When the (0001) α-titanium surface (P63/mmc, hexagonal) (film 13.9 angstroms in thickness) is calculated with PBE, the density of states within about 0.2 eV of the Fermi energy is 1.523 states/eV per atom.

When the (0001) α-lanthanum surface (film 21.2 angstroms in thickness) is calculated with AM05, the density of states within about 0.2 eV of the Fermi energy is 1.328 states/eV per atom.

When the (010) surface of NaO2 (Pnnm) (11.1 Å film) is calculated with PBEsol, the density of states within about 0.2 eV of the Fermi energy is 1.159 states/eV per atom.

We ran PBE on the (100) FeB-type titanium monosilicide surface (Pnma, orthorhombic) (film 9.7 angstroms in thickness) and found that its density of states within about 0.2 eV of the Fermi energy is 0.540 states/eV per atom.

When the (110) ZnMn surface (Pm-3m, cubic) (film 12.5 angstroms in thickness) is calculated with PBEsol, the density of states within about 0.2 eV of the Fermi energy is 0.758 states/eV per atom, the DOS spin polarization near EF is -53.85 % and the largest atomic spin magnetic moment is 3.346 Bohr magnetons.

When fluorite-type CuAl2 is calculated with PBE, the density of states within about 0.2 eV of the Fermi energy is 0.285 states/eV per atom and the avg. Fermi velocity vF is 11.41 10⁵ m/s.

When a (110) film of CrCo (about 9 Å thick ({100} on the underlying cubic axes)) is calculated with PBEsol, the density of states within about 0.2 eV of the Fermi energy is 1.309 states/eV per atom.

When hcp Re (P63/mmc) is calculated with WC, the density of states within about 0.2 eV of the Fermi energy is 0.809 states/eV per atom.

We ran PBEsol on NbPt2 (Immm) and found that its density of states within about 0.2 eV of the Fermi energy is 0.529 states/eV per atom and its avg. Fermi velocity vF is 6.286 10⁵ m/s.

We ran rev-vdW-DF2 on the (0001) surface of ZrTi3 (P63/mmc) (9.4 Å film) and found that its density of states within about 0.2 eV of the Fermi energy is 1.591 states/eV per atom.

We ran PBEsol on Ti3CuAl2 (P2/m) and found that its density of states within about 0.2 eV of the Fermi energy is 1.060 states/eV per atom and its largest atomic spin magnetic moment is 0.001 Bohr magnetons.

We ran r2SCAN on the (010) surface of Hf4NbC3N2 (Imm2) (6.8 Å film) (remark: doubtful) and found that its density of states within about 0.2 eV of the Fermi energy is 0.212 states/eV per atom.

When the (11-20) surface of molybdenum mononitride (MoN) (P63/mmc, hexagonal) (film 5.7 angstroms in thickness) is calculated with LDA, the density of states within about 0.2 eV of the Fermi energy is 0.599 states/eV per atom.

We ran LDA on the (110) NiCoFe2 surface (P4/mmm, tetragonal) (film 8.1 angstroms in thickness) and found that its density of states within about 0.2 eV of the Fermi energy is 0.983 states/eV per atom, its DOS spin polarization near EF is -53.79 % and its largest atomic spin magnetic moment is 2.740 Bohr magnetons.

When a sheet of Ni2SbTe2 (P63/mmc) (3 layers) is calculated with LDA, the density of states within about 0.2 eV of the Fermi energy is 0.535 states/eV per atom.

We ran PBE+D3(BJ) on a sheet of Hf3SSe2Te3 (Cm, monoclinic) (number of layers: 1) and found that its density of states within about 0.2 eV of the Fermi energy is 0.219 states/eV per atom.